Relaxed structures from a DFT study of Cl on C's site at the Si core of the basal 30° Shockley partial in SiC (P63mc)

They can include metastable forms and reference structures, such as a clean host or a free molecule. Learned potentials proposed many of the starting structures, and made any amorphous part.

The defect in the dipole's cell (C447ClSi448, charge +2, net moment 1 μB), relaxed in r2SCAN:
896
Lattice="19.1785 -20.1684 -0.681 18.2296 20.1684 0.7312 0 0 12.3107" pbc="T T T"
Si 11.867 0.264 0.045
C 24.343 -2.815 0.138
Si 20.798 -2.195 0.119
C 15.391 -0.33 0.083
C 17.274 -17.955 0.196
Si 20.839 -17.333 0.199
C 20.892 -5.353 0.237
Si 19.094 -4.728 0.224
C 19.042 -2.833 0.153
Si 15.484 -2.218 0.189
C 15.554 -15.432 0.287
C 20.888 -15.443 0.251
Si 19.116 -14.809 0.262
C 19.141 -12.914 0.291
C 24.501 -12.931 0.315
Si 15.586 -12.285 0.324
Si 20.924 -12.293 0.292
C 15.592 -10.403 0.324
C 20.93 -10.4 0.302
Si 17.367 -9.772 0.301
Si 22.709 -9.771 0.324
C 17.36 -7.879 0.282
C 22.703 -7.864 0.317
Si 15.579 -7.26 0.296
Si 20.91 -7.247 0.281
C 15.56 -5.375 0.268
Si 13.778 -4.755 0.309
Si 24.448 -4.708 0.266
C 13.738 -2.863 0.273
Si 10.249 -2.319 0.336
C 13.806 -12.901 0.363
C 10.257 -10.389 0.425
C 26.287 -10.411 0.387
Si 12.037 -9.772 0.374
C 12.033 -7.892 0.354
Si 10.252 -7.284 0.416
Si 26.272 -7.273 0.382
C 10.249 -5.413 0.42
C 26.273 -5.326 0.361
Si 28.073 -9.792 0.454
C 28.069 -7.87 0.483
Si 8.479 -4.784 0.495
C 8.486 -2.906 0.536
C 31.683 -5.355 0.611
Si 29.917 -4.719 0.551
C 29.982 -2.805 0.643
Si 8.668 0.246 0.592
C 3.223 -2.845 0.67
Si 5.002 -2.222 0.652
Si 31.825 -2.184 0.695
C 5.076 -0.328 0.75
C 31.899 -0.291 0.844
Si 3.329 0.312 0.78
Si 35.434 0.325 0.843
Si 30.175 0.381 0.892
C 3.427 2.202 0.876
Si 7.051 2.783 0.94
C 8.848 2.113 0.99
C 30.21 2.256 1.025
Si 33.748 2.852 0.964
C 7.09 4.682 0.998
Si 5.304 5.332 0.966
Si 7.111 7.847 1.042
Si 28.485 2.984 1.138
Si 10.698 5.29 1.123
Si 32.022 5.381 1.068
C 10.691 7.208 1.126
C 28.492 4.831 1.161
Si 26.71 5.428 1.234
C 26.709 7.3 1.228
Si 12.475 7.844 1.207
Si 28.488 7.91 1.17
C 12.469 9.747 1.218
Si 24.927 10.402 1.226
C 24.93 12.282 1.222
C 24.996 2.262 1.311
C 12.497 4.682 1.258
C 23.181 4.758 1.316
Si 16.076 5.349 1.326
Si 21.401 5.378 1.337
C 16.053 7.245 1.284
C 21.384 7.267 1.307
Si 17.829 7.876 1.304
Si 23.153 7.901 1.281
C 17.82 9.765 1.293
C 23.15 9.778 1.264
Si 14.255 10.383 1.264
Si 19.599 10.4 1.292
C 14.26 12.287 1.287
C 19.606 12.293 1.301
Si 12.486 12.91 1.253
Si 17.834 12.913 1.311
Si 23.161 12.91 1.27
C 17.858 14.804 1.345
C 23.176 14.792 1.302
Si 16.093 15.436 1.346
Si 21.414 15.431 1.34
Si 25.054 0.376 1.42
C 14.339 2.189 1.419
C 19.704 2.218 1.42
Si 12.523 2.783 1.352
Si 17.913 2.839 1.421
Si 23.216 2.877 1.363
C 17.864 4.727 1.355
C 16.143 17.333 1.409
Si 17.936 17.965 1.423
C 23.339 -0.292 1.512
Si 19.796 0.325 1.525
C 18.009 19.859 1.5
C 18.054 -0.321 1.568
Si 14.447 0.298 1.596
C 19.934 -17.959 1.724
Si 18.173 -17.326 1.743
C 16.388 -2.846 1.728
C 21.723 -2.82 1.687
Si 18.139 -2.208 1.679
Si 23.478 -2.166 1.666
C 12.66 -0.352 1.692
C 18.217 -15.439 1.795
Si 16.45 -14.802 1.825
Si 21.793 -14.819 1.799
C 21.818 -12.919 1.829
Si 18.252 -12.29 1.835
C 18.259 -10.402 1.839
Si 20.035 -9.771 1.837
C 14.693 -7.88 1.844
C 20.028 -7.873 1.822
Si 18.242 -7.254 1.813
C 18.221 -5.365 1.776
C 23.578 -5.332 1.816
Si 16.434 -4.739 1.789
Si 21.766 -4.717 1.77
Cl 27.269 -2.73 1.815
Si 12.824 -2.234 1.805
C 16.471 -12.912 1.854
Si 12.925 -12.271 1.912
Si 23.604 -12.304 1.852
C 12.928 -10.396 1.905
C 23.606 -10.403 1.87
Si 14.702 -9.77 1.865
Si 25.388 -9.785 1.917
C 25.383 -7.865 1.926
Si 12.911 -7.265 1.881
Si 23.587 -7.243 1.861
C 12.893 -5.379 1.864
Si 27.195 -5.04 1.931
Si 11.112 -4.758 1.942
C 11.065 -2.832 1.949
Si 9.364 -9.771 1.973
C 9.362 -7.897 1.96
Si 7.59 -7.274 2.021
Si 28.992 -7.292 2.044
C 7.598 -5.4 2.045
C 29.001 -5.355 2.068
Si 5.84 -4.75 2.106
Si 7.666 -2.26 2.117
Si 32.601 -4.729 2.174
C 5.877 -2.856 2.165
Si 2.355 -2.209 2.22
Si 29.474 -2.057 2.242
C 7.827 -0.368 2.196
C 32.658 -2.824 2.251
Si 34.464 -2.198 2.28
C 2.424 -0.314 2.297
Si 0.675 0.32 2.321
Si 6.028 0.285 2.279
Si 27.651 0.549 2.343
C 34.534 -0.304 2.374
Si 32.786 0.341 2.413
C 6.127 2.173 2.447
Si 4.346 2.817 2.432
C 29.324 -0.261 2.471
C 32.852 2.224 2.501
C 4.395 4.711 2.49
Si 9.781 2.723 2.619
Si 31.105 2.875 2.569
C 9.792 4.643 2.626
C 31.128 4.755 2.614
Si 8.001 5.302 2.561
C 8.008 7.217 2.587
C 27.628 2.36 2.703
Si 29.373 5.426 2.692
C 29.378 7.298 2.701
Si 9.795 7.836 2.656
C 9.79 9.747 2.685
Si 25.855 2.928 2.816
C 25.831 4.793 2.792
Si 13.395 5.325 2.799
Si 24.054 5.403 2.839
C 13.376 7.228 2.762
C 18.721 7.256 2.849
C 24.044 7.284 2.817
Si 15.156 7.862 2.812
Si 20.493 7.887 2.844
Si 25.818 7.909 2.773
C 15.146 9.757 2.809
C 20.487 9.771 2.829
C 25.816 9.779 2.756
Si 11.58 10.37 2.751
Si 16.93 10.392 2.831
Si 22.263 10.404 2.808
C 11.587 12.283 2.78
C 16.936 12.29 2.846
C 22.269 12.291 2.811
Si 15.163 12.909 2.836
Si 20.499 12.915 2.841
C 11.606 2.135 2.895
C 22.353 2.233 2.92
Si 15.236 2.823 2.946
Si 20.569 2.853 2.945
C 15.19 4.713 2.866
C 20.526 4.738 2.888
Si 18.742 5.363 2.886
C 15.188 14.805 2.871
C 20.52 14.801 2.873
Si 18.757 15.435 2.893
C 26.058 -0.245 2.985
Si 22.431 0.344 3.034
C 17.035 2.207 2.969
C 18.801 17.329 2.953
C 15.399 -0.334 3.127
C 20.693 -0.31 3.083
Si 17.142 0.312 3.082
C 19.043 -2.834 3.232
Si 20.798 -2.195 3.202
C 17.275 -17.955 3.274
Si 20.84 -17.334 3.275
C 20.889 -15.443 3.329
Si 19.116 -14.809 3.339
C 15.56 -5.376 3.342
C 20.892 -5.355 3.315
Si 19.094 -4.729 3.303
C 13.739 -2.867 3.329
C 24.441 -2.794 3.258
Si 15.484 -2.222 3.253
Si 11.789 0.253 3.293
C 15.555 -15.432 3.364
C 13.807 -12.901 3.44
C 19.141 -12.914 3.369
C 24.499 -12.928 3.393
Si 15.586 -12.286 3.4
Si 20.924 -12.294 3.369
C 15.592 -10.403 3.398
C 20.93 -10.4 3.379
Si 12.037 -9.771 3.45
Si 17.367 -9.772 3.377
Si 22.709 -9.773 3.402
C 12.033 -7.892 3.431
C 17.36 -7.88 3.357
C 22.703 -7.866 3.395
Si 15.579 -7.261 3.373
Si 20.91 -7.249 3.359
Si 13.779 -4.757 3.381
Si 24.461 -4.71 3.357
C 10.257 -10.387 3.503
C 26.287 -10.412 3.468
Si 28.074 -9.795 3.537
Si 10.252 -7.285 3.484
Si 26.274 -7.282 3.493
C 10.247 -5.416 3.49
C 26.272 -5.341 3.466
Si 26.092 -2.01 3.543
C 28.07 -7.874 3.565
Si 8.476 -4.79 3.584
C 8.474 -2.917 3.646
Si 10.227 -2.317 3.596
C 31.686 -5.359 3.687
Si 29.923 -4.728 3.659
C 3.224 -2.844 3.741
Si 5.003 -2.222 3.722
C 30.012 -2.822 3.775
Si 31.837 -2.18 3.828
C 5.085 -0.327 3.794
Si 3.334 0.311 3.838
Si 8.593 0.261 3.841
Si 35.437 0.325 3.925
C 31.884 -0.289 3.951
Si 30.14 0.385 4.041
C 3.43 2.201 3.951
Si 7.037 2.799 4.025
Si 33.749 2.852 4.045
Si 5.3 5.337 4.045
C 8.813 2.137 4.086
C 30.215 2.254 4.116
C 7.082 4.692 4.077
Si 32.023 5.381 4.148
Si 7.111 7.846 4.122
C 10.217 -0.507 4.159
Si 28.479 2.937 4.229
C 28.488 4.805 4.241
Si 10.7 5.29 4.198
C 10.692 7.207 4.203
Si 28.488 7.913 4.248
C 12.503 4.686 4.33
Si 26.714 5.424 4.313
C 26.711 7.298 4.305
Si 12.476 7.843 4.287
C 12.469 9.747 4.3
C 23.15 9.778 4.341
Si 14.255 10.382 4.343
Si 24.927 10.403 4.302
C 24.93 12.283 4.298
Si 12.487 12.907 4.338
Si 23.161 12.91 4.345
C 24.997 2.273 4.381
Si 12.536 2.793 4.424
Si 23.214 2.877 4.437
C 17.863 4.726 4.433
C 23.181 4.758 4.393
Si 16.074 5.347 4.404
Si 21.401 5.378 4.414
C 16.052 7.244 4.362
C 21.384 7.267 4.384
Si 17.828 7.875 4.381
Si 23.154 7.901 4.358
C 17.819 9.765 4.371
Si 19.599 10.399 4.37
C 14.261 12.286 4.366
C 19.606 12.292 4.379
Si 17.834 12.913 4.39
C 17.859 14.803 4.424
C 23.176 14.792 4.375
Si 16.094 15.436 4.427
Si 21.415 15.431 4.415
Si 25.09 0.403 4.506
C 14.355 2.191 4.491
C 19.699 2.217 4.498
Si 17.909 2.837 4.499
C 16.146 17.333 4.493
Si 17.938 17.964 4.504
C 18.034 -0.319 4.647
C 23.355 -0.286 4.575
Si 19.784 0.324 4.604
C 18.011 19.859 4.581
C 12.845 -0.367 4.748
Si 14.532 0.297 4.658
C 19.937 -17.96 4.802
Si 18.174 -17.327 4.822
Si 21.77 -4.722 4.847
C 16.376 -2.843 4.805
C 21.719 -2.823 4.76
Si 18.13 -2.208 4.756
Si 23.468 -2.169 4.771
C 18.218 -15.439 4.874
Si 16.45 -14.802 4.904
Si 21.79 -14.815 4.878
C 16.471 -12.911 4.932
C 21.816 -12.916 4.907
Si 18.252 -12.29 4.912
Si 23.604 -12.303 4.93
C 18.258 -10.402 4.916
C 23.607 -10.403 4.948
Si 14.706 -9.775 4.943
Si 20.035 -9.772 4.915
C 14.704 -7.893 4.921
C 20.026 -7.874 4.899
Si 18.24 -7.254 4.891
Si 23.587 -7.243 4.94
C 12.926 -5.418 4.941
C 18.217 -5.365 4.852
C 23.579 -5.341 4.891
Si 16.429 -4.738 4.866
C 27.202 -2.735 4.92
Si 12.869 -2.261 4.878
Si 12.925 -12.27 4.989
C 12.928 -10.395 4.982
Si 25.389 -9.782 5.001
C 9.365 -7.889 5.039
C 25.38 -7.865 5.015
Si 12.928 -7.285 4.958
Si 11.152 -4.837 5.016
Si 27.196 -4.679 5.008
C 11.165 -3.009 5.019
Si 9.366 -9.767 5.051
Si 7.589 -7.276 5.1
Si 28.971 -7.242 5.126
C 7.591 -5.405 5.125
C 28.977 -5.322 5.145
Si 5.831 -4.756 5.184
C 5.845 -2.87 5.245
Si 7.603 -2.252 5.199
Si 32.601 -4.731 5.258
C 32.669 -2.834 5.344
Si 2.363 -2.209 5.298
Si 29.046 -2.128 5.269
C 7.615 -0.358 5.296
Si 34.465 -2.199 5.366
C 2.443 -0.314 5.374
Si 0.684 0.318 5.4
Si 5.931 0.301 5.37
C 29.172 -0.254 5.521
C 34.54 -0.305 5.453
Si 32.796 0.341 5.491
C 6.102 2.187 5.527
Si 4.336 2.829 5.513
C 32.855 2.225 5.581
Si 31.107 2.876 5.65
C 4.389 4.719 5.568
Si 8.004 5.303 5.638
Si 9.8 2.736 5.687
C 9.797 4.65 5.704
C 31.13 4.757 5.693
C 8.009 7.217 5.666
Si 9.795 7.837 5.735
C 27.592 2.377 5.774
Si 29.375 5.428 5.761
C 13.375 7.226 5.842
C 29.378 7.3 5.774
Si 25.818 7.911 5.85
C 9.79 9.748 5.765
C 25.817 9.782 5.833
Si 11.574 10.382 5.83
C 10.244 -0.516 5.898
Si 25.837 2.944 5.893
C 15.188 4.712 5.946
C 25.823 4.805 5.87
Si 13.393 5.322 5.881
Si 24.049 5.409 5.916
C 18.721 7.256 5.926
C 24.042 7.288 5.895
Si 15.155 7.862 5.89
Si 20.493 7.887 5.921
C 15.146 9.757 5.888
C 20.487 9.772 5.907
Si 16.929 10.391 5.909
Si 22.264 10.405 5.886
C 11.572 12.296 5.858
C 16.936 12.289 5.924
C 22.271 12.293 5.888
Si 15.162 12.909 5.916
Si 20.5 12.915 5.918
C 15.188 14.803 5.95
C 25.949 -0.288 6.031
C 11.637 2.153 5.954
C 22.354 2.234 5.995
Si 15.231 2.822 6.027
Si 20.569 2.853 6.021
C 20.526 4.739 5.965
Si 18.743 5.363 5.963
C 20.522 14.802 5.951
Si 18.758 15.436 5.972
C 18.806 17.331 6.032
Si 22.437 0.345 6.103
Si 27.592 0.565 6.138
C 17.032 2.207 6.051
C 15.39 -0.33 6.237
C 20.696 -0.31 6.153
Si 11.867 0.263 6.2
Si 17.136 0.313 6.179
C 19.038 -2.835 6.304
C 24.423 -2.803 6.328
Si 15.482 -2.219 6.343
Si 20.792 -2.197 6.278
C 17.275 -17.955 6.353
Si 20.839 -17.333 6.354
C 15.555 -15.432 6.443
C 20.888 -15.443 6.407
Si 19.116 -14.809 6.417
C 19.141 -12.914 6.446
Si 20.924 -12.294 6.447
C 17.359 -7.88 6.436
Si 20.91 -7.25 6.436
C 15.559 -5.376 6.423
C 20.89 -5.357 6.39
Si 19.094 -4.73 6.378
Si 24.462 -4.704 6.434
C 13.737 -2.863 6.428
Si 26.196 -2.135 6.394
C 13.806 -12.901 6.519
C 24.502 -12.93 6.471
Si 15.586 -12.285 6.48
C 15.592 -10.403 6.479
C 20.93 -10.401 6.457
C 26.289 -10.41 6.546
Si 12.037 -9.771 6.529
Si 17.367 -9.772 6.456
Si 22.708 -9.772 6.479
C 12.033 -7.891 6.509
C 22.7 -7.869 6.471
Si 15.579 -7.261 6.451
C 26.277 -5.301 6.524
Si 13.777 -4.755 6.464
Si 10.249 -2.319 6.491
C 10.258 -10.388 6.58
Si 28.071 -9.779 6.613
C 28.066 -7.858 6.642
Si 10.253 -7.283 6.571
Si 26.284 -7.223 6.56
C 10.249 -5.413 6.575
Si 8.479 -4.784 6.651
Si 29.903 -4.7 6.724
C 8.486 -2.906 6.691
Si 8.668 0.246 6.747
C 31.675 -5.351 6.765
C 3.224 -2.845 6.826
C 29.94 -2.799 6.791
Si 5.002 -2.222 6.808
Si 31.767 -2.186 6.873
C 5.076 -0.328 6.906
Si 3.33 0.312 6.936
C 31.884 -0.294 7.004
Si 35.435 0.325 7.004
C 3.428 2.202 7.032
Si 30.15 0.354 7.083
C 8.848 2.113 7.145
Si 7.052 2.783 7.095
Si 33.749 2.852 7.124
Si 5.304 5.333 7.122
C 30.203 2.246 7.184
C 7.091 4.682 7.153
Si 32.021 5.381 7.226
Si 7.112 7.85 7.2
Si 28.482 2.982 7.296
C 28.491 4.832 7.314
Si 10.698 5.291 7.279
C 10.691 7.208 7.283
Si 28.489 7.911 7.325
C 12.497 4.682 7.414
Si 26.711 5.433 7.389
C 16.053 7.246 7.439
C 26.709 7.304 7.382
Si 12.474 7.847 7.364
Si 23.153 7.902 7.436
C 12.466 9.752 7.376
C 17.82 9.765 7.449
C 23.15 9.779 7.419
Si 14.252 10.385 7.421
Si 19.599 10.4 7.448
Si 24.927 10.403 7.381
C 14.255 12.29 7.443
C 24.93 12.282 7.377
Si 12.478 12.917 7.414
Si 23.161 12.91 7.425
C 24.991 2.263 7.453
Si 12.523 2.783 7.508
Si 23.214 2.877 7.514
C 17.863 4.727 7.51
C 23.18 4.759 7.47
Si 16.075 5.349 7.481
Si 21.4 5.379 7.492
C 21.383 7.268 7.462
Si 17.828 7.876 7.459
C 19.606 12.292 7.457
Si 17.834 12.913 7.468
C 17.858 14.803 7.501
C 23.176 14.792 7.457
Si 16.093 15.436 7.505
Si 21.415 15.431 7.495
Si 25.053 0.37 7.572
C 14.339 2.189 7.575
C 19.7 2.218 7.574
Si 17.911 2.839 7.576
C 16.147 17.332 7.573
Si 17.938 17.964 7.583
C 18.049 -0.321 7.721
C 23.329 -0.296 7.662
Si 19.79 0.325 7.678
C 18.01 19.859 7.658
C 21.705 -2.825 7.832
Si 18.132 -2.209 7.831
Si 23.465 -2.184 7.818
C 12.66 -0.352 7.847
Si 14.447 0.298 7.752
C 19.935 -17.959 7.88
Si 18.174 -17.326 7.899
C 18.22 -5.366 7.929
Si 16.433 -4.739 7.943
Si 21.768 -4.722 7.922
C 16.383 -2.847 7.881
C 18.217 -15.438 7.951
Si 16.45 -14.802 7.981
Si 21.794 -14.818 7.955
C 16.471 -12.911 8.01
C 21.819 -12.918 7.985
Si 18.252 -12.29 7.99
Si 23.606 -12.301 8.007
C 18.258 -10.402 7.994
C 23.609 -10.4 8.025
Si 14.702 -9.77 8.021
Si 20.035 -9.772 7.992
C 14.694 -7.88 8
C 20.026 -7.875 7.976
Si 12.912 -7.265 8.036
Si 18.241 -7.255 7.968
Si 23.589 -7.244 8.013
C 12.893 -5.379 8.02
C 23.572 -5.35 7.965
C 27.193 -2.714 7.991
Si 12.824 -2.234 7.96
Si 12.925 -12.27 8.068
C 12.928 -10.396 8.06
Si 9.365 -9.771 8.128
Si 25.391 -9.77 8.073
C 9.363 -7.897 8.116
C 25.385 -7.852 8.081
Si 11.112 -4.757 8.097
Si 27.186 -4.654 8.078
C 11.065 -2.832 8.105
Si 7.59 -7.274 8.176
Si 28.968 -7.229 8.2
C 7.599 -5.4 8.2
C 28.973 -5.315 8.223
Si 5.841 -4.75 8.262
Si 32.591 -4.724 8.329
C 5.878 -2.857 8.321
Si 7.666 -2.26 8.273
Si 29.045 -2.152 8.333
C 32.639 -2.825 8.402
Si 2.357 -2.209 8.376
Si 34.445 -2.199 8.434
C 7.827 -0.368 8.351
Si 6.028 0.285 8.434
C 2.425 -0.314 8.453
C 34.527 -0.305 8.529
Si 0.676 0.32 8.477
Si 27.625 0.563 8.494
C 29.264 -0.287 8.621
Si 32.774 0.336 8.567
C 6.127 2.173 8.602
Si 4.347 2.817 8.588
C 4.395 4.711 8.645
C 32.848 2.222 8.656
Si 31.098 2.869 8.724
Si 8.002 5.303 8.716
C 8.009 7.217 8.743
Si 9.781 2.723 8.775
C 9.792 4.643 8.782
C 31.126 4.753 8.77
Si 29.372 5.425 8.847
Si 9.794 7.842 8.811
C 9.788 9.753 8.84
C 27.615 2.376 8.855
C 25.827 4.804 8.942
C 13.376 7.229 8.917
C 29.377 7.298 8.856
Si 25.817 7.91 8.928
C 25.816 9.78 8.912
Si 11.572 10.386 8.906
C 11.57 12.3 8.936
Si 25.846 2.94 8.962
C 15.19 4.713 9.021
C 20.524 4.74 9.043
Si 13.395 5.326 8.955
Si 18.741 5.364 9.041
Si 24.051 5.408 8.992
C 18.72 7.257 9.004
C 24.042 7.288 8.972
Si 15.156 7.863 8.967
Si 20.492 7.888 8.999
C 15.145 9.758 8.965
C 20.487 9.772 8.984
Si 16.929 10.393 8.986
Si 22.263 10.405 8.964
C 16.934 12.291 9.001
C 22.27 12.291 8.966
Si 15.159 12.912 8.992
Si 20.499 12.915 8.996
C 15.182 14.807 9.026
C 20.521 14.801 9.029
Si 18.757 15.435 9.049
C 26.03 -0.22 9.113
C 11.606 2.134 9.05
C 17.035 2.207 9.125
C 22.348 2.237 9.071
Si 15.236 2.823 9.102
Si 20.567 2.855 9.098
C 18.804 17.329 9.109
C 20.684 -0.31 9.233
Si 17.142 0.312 9.237
Si 22.421 0.346 9.179
Si 20.781 -2.197 9.347
C 15.399 -0.334 9.282
C 17.274 -17.955 9.428
Si 20.841 -17.333 9.43
C 19.029 -2.835 9.382
C 24.394 -2.814 9.364
Si 15.484 -2.222 9.409
Si 26.159 -2.084 9.416
Si 11.79 0.253 9.449
C 15.555 -15.431 9.519
C 20.889 -15.443 9.484
Si 19.116 -14.809 9.494
C 19.141 -12.914 9.524
C 24.5 -12.926 9.548
Si 20.924 -12.293 9.524
C 20.93 -10.401 9.535
Si 17.367 -9.772 9.533
C 17.36 -7.88 9.513
C 22.7 -7.869 9.548
Si 15.579 -7.261 9.529
Si 20.91 -7.25 9.513
C 15.56 -5.376 9.498
C 20.888 -5.358 9.468
Si 13.779 -4.758 9.537
Si 19.092 -4.73 9.456
Si 24.459 -4.704 9.496
C 13.739 -2.867 9.485
C 13.807 -12.901 9.595
Si 15.586 -12.285 9.556
C 15.592 -10.403 9.554
C 26.289 -10.409 9.62
Si 12.036 -9.771 9.605
Si 22.709 -9.772 9.556
C 12.033 -7.891 9.587
Si 10.253 -7.285 9.639
Si 26.283 -7.22 9.627
C 10.248 -5.416 9.646
C 26.275 -5.3 9.605
C 10.257 -10.387 9.659
Si 28.071 -9.777 9.688
C 28.066 -7.857 9.718
Si 8.477 -4.79 9.739
C 31.676 -5.352 9.843
Si 29.903 -4.701 9.795
C 8.474 -2.917 9.802
Si 10.228 -2.317 9.752
C 3.225 -2.845 9.897
C 29.941 -2.802 9.881
Si 5.004 -2.222 9.877
Si 31.76 -2.183 9.944
C 5.085 -0.327 9.949
Si 3.334 0.311 9.993
Si 8.594 0.261 9.997
C 31.864 -0.291 10.097
Si 35.435 0.325 10.076
C 3.43 2.201 10.106
Si 30.109 0.361 10.162
C 8.813 2.137 10.242
Si 7.037 2.799 10.18
Si 33.748 2.853 10.196
C 7.082 4.693 10.232
Si 5.301 5.338 10.2
C 10.217 -0.507 10.314
C 30.205 2.243 10.267
Si 32.022 5.381 10.301
Si 7.112 7.85 10.275
Si 28.475 2.937 10.379
C 28.485 4.806 10.396
Si 10.7 5.291 10.352
C 10.692 7.209 10.357
Si 12.475 7.847 10.44
Si 28.487 7.912 10.403
C 24.984 2.3 10.518
C 12.503 4.687 10.485
C 23.175 4.767 10.547
Si 26.711 5.424 10.467
C 16.052 7.245 10.517
C 21.382 7.27 10.539
C 26.709 7.299 10.461
Si 17.828 7.876 10.537
Si 23.152 7.902 10.514
C 12.467 9.751 10.453
C 17.819 9.765 10.526
C 23.15 9.779 10.497
Si 14.252 10.386 10.498
Si 19.599 10.4 10.526
Si 24.927 10.403 10.458
C 14.256 12.29 10.521
C 19.606 12.292 10.534
C 24.93 12.283 10.454
Si 12.479 12.917 10.488
Si 17.833 12.913 10.545
Si 23.161 12.91 10.501
C 23.177 14.792 10.53
Si 25.072 0.43 10.598
C 14.356 2.191 10.647
Si 12.536 2.793 10.579
Si 23.21 2.888 10.586
C 17.863 4.726 10.588
Si 16.074 5.347 10.559
Si 21.398 5.382 10.569
C 17.857 14.804 10.578
Si 16.091 15.436 10.58
Si 21.415 15.431 10.571
C 16.143 17.332 10.642
C 23.341 -0.279 10.714
C 19.701 2.218 10.654
Si 17.91 2.837 10.655
Si 17.935 17.964 10.657
C 18.01 19.859 10.735
Si 23.437 -2.169 10.847
C 18.035 -0.319 10.804
Si 14.533 0.297 10.814
Si 19.785 0.324 10.758
C 21.69 -2.821 10.899
Si 18.13 -2.208 10.912
C 12.845 -0.367 10.904
C 19.937 -17.96 10.957
Si 18.174 -17.327 10.975
C 18.217 -15.439 11.028
Si 21.79 -14.814 11.033
Si 18.24 -7.253 11.047
C 18.218 -5.364 11.009
C 23.574 -5.345 11.041
Si 16.429 -4.737 11.022
Si 21.765 -4.718 10.997
C 16.376 -2.843 10.962
Si 12.87 -2.261 11.034
Si 16.45 -14.802 11.058
C 16.471 -12.911 11.088
C 21.816 -12.916 11.063
Si 12.925 -12.27 11.144
Si 18.252 -12.29 11.068
Si 23.604 -12.302 11.085
C 12.928 -10.395 11.138
C 18.258 -10.402 11.072
C 23.607 -10.401 11.103
Si 14.706 -9.775 11.098
Si 20.035 -9.771 11.07
Si 25.389 -9.779 11.146
C 14.705 -7.893 11.077
C 20.027 -7.873 11.055
C 25.38 -7.861 11.149
Si 12.929 -7.285 11.114
Si 23.585 -7.242 11.087
C 12.926 -5.418 11.097
Si 27.2 -4.667 11.145
C 27.246 -2.756 11.072
Si 9.366 -9.767 11.206
C 9.365 -7.89 11.194
Si 11.152 -4.837 11.172
C 11.166 -3.009 11.174
Si 7.589 -7.276 11.255
Si 28.973 -7.239 11.272
C 7.591 -5.405 11.28
C 28.98 -5.324 11.301
Si 5.831 -4.756 11.34
Si 32.597 -4.73 11.4
C 5.845 -2.87 11.4
Si 7.603 -2.252 11.355
Si 29.038 -2.139 11.407
C 32.655 -2.832 11.466
Si 2.362 -2.209 11.453
Si 34.458 -2.198 11.505
C 7.615 -0.359 11.451
C 2.442 -0.314 11.529
Si 5.931 0.302 11.526
C 34.537 -0.305 11.602
Si 0.683 0.318 11.553
Si 32.792 0.341 11.626
C 29.17 -0.261 11.685
C 6.102 2.187 11.682
C 32.853 2.225 11.731
Si 4.336 2.829 11.668
C 4.389 4.719 11.723
Si 9.8 2.736 11.842
Si 31.106 2.877 11.791
C 31.129 4.757 11.845
Si 8.004 5.303 11.793
C 8.009 7.218 11.82
Si 25.858 -1.949 11.914
C 27.594 2.377 11.933
C 9.797 4.65 11.858
Si 29.373 5.428 11.914
C 29.378 7.299 11.93
Si 9.795 7.838 11.887
C 9.789 9.749 11.915
Si 25.833 2.939 12.041
C 25.821 4.802 12.026
Si 13.393 5.322 12.035
C 13.375 7.226 11.995
C 24.042 7.288 12.05
Si 15.155 7.862 12.044
Si 25.817 7.91 12.005
C 15.146 9.757 12.042
C 25.817 9.782 11.989
Si 11.574 10.382 11.983
Si 22.264 10.405 12.041
C 11.573 12.296 12.014
C 22.27 12.293 12.044
C 10.244 -0.516 12.053
C 11.637 2.153 12.11
C 15.189 4.712 12.102
C 20.527 4.739 12.12
Si 18.743 5.363 12.119
Si 24.048 5.409 12.071
C 18.721 7.256 12.082
Si 20.493 7.888 12.077
C 20.487 9.772 12.062
Si 16.929 10.392 12.063
C 16.936 12.289 12.079
Si 15.161 12.91 12.068
Si 20.5 12.916 12.073
C 15.185 14.805 12.104
C 20.522 14.802 12.106
Si 18.758 15.436 12.126
C 25.916 -0.163 12.158
Si 22.441 0.347 12.248
C 17.033 2.207 12.207
C 22.359 2.237 12.151
Si 15.232 2.822 12.183
Si 20.572 2.853 12.177
C 18.804 17.331 12.185
C 20.7 -0.308 12.311
Si 17.138 0.313 12.336
Si 27.599 0.567 12.293
